compound  space group  case  functional  remark  result  expt.
Zn2InGa3O8  R-3m  -  HSE06@PBE  -  theoretical widest band gap in the vicinity of the Fermi level 3.374 eV; theoretical occupied-unoccupied gap 3.374 eV  -
BaSrTi2O6  R3m  neutral vacancy on the O sublattice (5-fold site), 40-atom host supercell  HSE03  doubtful: the moment doesn't fit the electron count, so bands are partly filled on this k-mesh  theoretical widest band gap in the vicinity of the Fermi level 2.300 eV; theoretical occupied-unoccupied gap 0.000 eV; total magnetic moment per cell 1 μB; maximum atom-resolved spin moment 0.136 μB  Ba0.5Sr0.5TiO3 (alloy, Pm-3m): optical gap 3.05 eV (film, spin-coated at 5500 rpm on Si(100), annealed 850 C, reflectance Tauc plot)
AgCu3Cl2Br2  Pm  -  GGA-PBE  -  theoretical widest band gap in the vicinity of the Fermi level 0.879 eV; theoretical occupied-unoccupied gap 0.879 eV  -
ilmenite KSbO3  -  Pb dopant on a K site, substitution level 1/8  r2SCAN+rVV10  -  theoretical widest band gap in the vicinity of the Fermi level 3.253 eV; theoretical occupied-unoccupied gap 0.000 eV  -
ScYAlN3  P3m1  Zn dopant on an Y site, substitution level 1/4  AM05  -  theoretical widest band gap in the vicinity of the Fermi level 0.581 eV; theoretical occupied-unoccupied gap 0.000 eV  -
In2GaAlO6  P-6m2  neutral Ga antisite on the In site, 30-atom host supercell  r2SCAN+D3(BJ)  -  theoretical widest band gap in the vicinity of the Fermi level 2.459 eV; theoretical occupied-unoccupied gap 2.459 eV  -
Li4NF  I41/a  neutral F self-interstitial, 24-atom host supercell  r²SCAN  -  theoretical widest band gap in the vicinity of the Fermi level 2.529 eV; theoretical occupied-unoccupied gap 0.000 eV  -
Ga5AlPAs5  Pm  neutral Al antisite on the Ga site (site 2 of 5), 24-atom host supercell  r²SCAN  -  theoretical widest band gap in the vicinity of the Fermi level 1.178 eV; theoretical occupied-unoccupied gap 1.178 eV  -
Sn2GeSeTe2  P3m1  -  GGA-PBE  -  theoretical widest band gap in the vicinity of the Fermi level 0.252 eV; theoretical occupied-unoccupied gap 0.252 eV  -
BaAlSiH  P3m1  Zn dopant on an Al site, +0.5% biaxial strain in the (0001) plane (indexed on the ordered cell), 1 in 9  HSE  doubtful: the step to a band edge, which was taken from another method's bands, may not hold here  theoretical widest band gap in the vicinity of the Fermi level 0.500 eV; theoretical occupied-unoccupied gap 0.500 eV  -
Li2SiO3  Cmc21  -  revTPSS  -  theoretical widest band gap in the vicinity of the Fermi level 5.432 eV; theoretical occupied-unoccupied gap 5.432 eV  -
rhombohedral Ca3SiO5  -  -  HSE06@PBE  -  theoretical widest band gap in the vicinity of the Fermi level 4.796 eV; theoretical occupied-unoccupied gap 4.796 eV  -
K2MgH4  I4/mmm  Eu dopant on a K site, doped at 1 in 18, biaxially strained by +3.6% in the (001) plane  GGA-PBEsol  -  theoretical widest band gap in the vicinity of the Fermi level 2.317 eV; theoretical occupied-unoccupied gap 0.000 eV  -
cuprite Cu2O  -  -  r²SCAN  -  theoretical widest band gap in the vicinity of the Fermi level 0.826 eV; theoretical occupied-unoccupied gap 0.826 eV  band gap 2.17 eV (300 K, direct)
In3GaS6  R3  Ge dopant on an In site (site 3 of 3), substitution level 1/9  PBE0  doubtful  theoretical widest band gap in the vicinity of the Fermi level 0.493 eV; theoretical occupied-unoccupied gap 0.000 eV; total magnetic moment per cell 0.500 μB; maximum atom-resolved spin moment 0.111 μB  -
CsReO4  Fddd  W dopant on a Re site, substitution level 1/4  GGA-PBE  -  theoretical widest band gap in the vicinity of the Fermi level 4.065 eV; theoretical occupied-unoccupied gap 0.000 eV  -